{"formula": "CsKZrS3", "sg": "C2/c", "xc": "r2SCAN + SOC", "Eg (r2SCAN+SOC) [eV]": 2.41}
{"formula": "CaTi2O5", "sg": "C2", "xc": "r2SCAN + SOC", "Eg (r2SCAN+SOC) [eV]": 2.51}
{"formula": "Fr3RbF4", "sg": "Cmmm", "xc": "r2SCAN + SOC", "Eg (r2SCAN+SOC) [eV]": 4.99}
{"formula": "C26H30N4O9", "sg": "C2", "xc": "r2SCAN + SOC", "Eg (r2SCAN+SOC) [eV]": 2.68}
{"formula": "C15H18ClNO", "sg": "P2_1", "xc": "r2SCAN + SOC", "Eg (r2SCAN+SOC) [eV]": 4.35}
{"formula": "Sr4Zr3O10", "sg": "Pbca", "xc": "r2SCAN + SOC", "Eg (r2SCAN+SOC) [eV]": 4.27}
{"formula": "LiPoO2Br", "sg": "P2_1/m", "xc": "r2SCAN + SOC", "Eg (r2SCAN+SOC) [eV]": 2.96}
{"formula": "Cs3PaSe4", "sg": "Cmmm", "xc": "r2SCAN + SOC", "Eg (r2SCAN+SOC) [eV]": 1.08}
{"formula": "NaBa4B10O18BrF2", "sg": "P2_1/c", "xc": "r2SCAN + SOC", "Eg (r2SCAN+SOC) [eV]": 5.42}
{"formula": "BaYAgTe2Se", "sg": "Cmcm", "xc": "r2SCAN + SOC", "Eg (r2SCAN+SOC) [eV]": 1.00}
{"formula": "NaTl2In3Br6", "sg": "C2/m", "xc": "r2SCAN + SOC", "Eg (r2SCAN+SOC) [eV]": 1.97}
{"formula": "Y2BiGaS6", "sg": "P2_1/m", "xc": "r2SCAN + SOC", "Eg (r2SCAN+SOC) [eV]": 1.88}
{"formula": "Tl2ThSnTe4", "sg": "P2/m", "xc": "r2SCAN + SOC", "Eg (r2SCAN+SOC) [eV]": 0.79}
{"formula": "Zn3InGaO6", "sg": "Cm", "observed": "Zn3InGaO6 (amorphous): optical gap = 2.95 eV (298 K, nominal target composition, film Zn content differs, Tauc plot)", "xc": "r2SCAN + SOC", "Eg (r2SCAN+SOC) [eV]": 1.50}
{"formula": "Cu2HfSe2S", "sg": "C2/m", "xc": "r2SCAN + SOC", "Eg (r2SCAN+SOC) [eV]": 0.82}
{"formula": "SrBiCuS3", "sg": "Pnma", "xc": "r2SCAN + SOC", "Eg (r2SCAN+SOC) [eV]": 0.76}
{"formula": "NaLiSr2Br6", "sg": "R3", "xc": "r2SCAN + SOC", "Eg (r2SCAN+SOC) [eV]": 5.12}
{"formula": "CsAuSe3", "sg": "C2/c", "xc": "r2SCAN + SOC", "Eg (r2SCAN+SOC) [eV]": 1.23}
{"formula": "CaIn2SnCl6", "sg": "R3", "xc": "r2SCAN + SOC", "Eg (r2SCAN+SOC) [eV]": 3.16}
{"formula": "zinc carbazate", "sg": "Pc", "xc": "r2SCAN + SOC", "Eg (r2SCAN+SOC) [eV]": 5.59}
{"formula": "C4H7KO6", "sg": "Cc", "xc": "r2SCAN + SOC", "Eg (r2SCAN+SOC) [eV]": 5.04}
{"formula": "Rb2CdI2Cl2", "sg": "Ama2", "xc": "r2SCAN + SOC", "Eg (r2SCAN+SOC) [eV]": 3.71}
{"formula": "strontium titanium trioxide", "sg": "R-3", "observed": "SrTiO3 (perovskite): band gap = 3.2 eV (indirect, approximate)", "xc": "r2SCAN + SOC", "Eg (r2SCAN+SOC) [eV]": 4.13}
{"formula": "Cu2InGaSe4", "sg": "I-4", "xc": "r2SCAN + SOC", "Eg (r2SCAN+SOC) [eV]": 0.27}